Simulation summary

At the PBE+D3(BJ) level, TiSn2S3Se3 (P3m1) shows a heat of formation of -0.68 eV per atom. At the GGA-PBEsol level, ordered Sn0.5Si0.5O2 (F-43m) shows a volume of 22.4 Å3/atom. According to GGA-PBEsol, RhGe (rhodium germanide) (Pnma) has a density of states N(E) averaged over approximately EF ± 0.2 eV of 0.433 states/eV per atom. According to PET-OMat-S (machine-learned potential), ordered Sn0.5Ge0.5S (P4/mmm) has a G_VRH of 27.41 GPa, a Hill-averaged Young's modulus of 69.83 GPa, an elastic constant C11 of 86.17 GPa, an elastic constant C12 of 57.55 GPa, an elastic constant C13 of 10.67 GPa and an elastic constant C33 of 133.2 GPa. According to GGA-PBEsol, Li4RuIrO6 (C2) (+0.8% biaxial strain in the (010) plane) has a theoretical E_gap of 0.00 eV. According to optB88-vdW, ordered ZnS0.5Se0.5 (R3m) has a volume of 22.2 Å3/atom. At the GGA-PBEsol level, ordered CoNiGe0.5Si1.5 (Pm) (-2% [001] uniaxial strain) shows an a of 5.199 Å, a unit-cell edge length b of 3.219 Å, a c-axis length of 5.672 Å, a density ρ of 6.861 g/cm³, an average distance from each atom to its closest neighbor of 2.265 Å and a distance from silicon to the closest atom in its first coordination shell of 2.237 Å. According to GGA-PBEsol, Hf3Zn (Pmm2) has an a of 3.031 Å, a unit-cell edge length b of 4.966 Å, a c-axis length of 5.225 Å, a density ρ of 12.69 g/cm³ and an average distance from each atom to its closest neighbor of 2.965 Å. According to CHGNet 0.3.0 (machine-learned potential), Hf2TiO6 (P-3m1) (external pressure of 5 GPa) has a volume of 10.2 Å3/atom. At the DFT-LDA level, La2Co3Cu3 (Pmmm) (ε_biax = +2.4% in the (001) plane) shows a volume of 14.8 Å3/atom. At the PW91 level, Sr3CdFe2O6 (C2/m) (ε_biax = +0.8% in the (100) plane) shows a magnetic moment of 0.57 μB/atom. According to PBE+U, K2LiCrF6 (Fm-3m) has a magnetic moment of 0.30 μB/atom.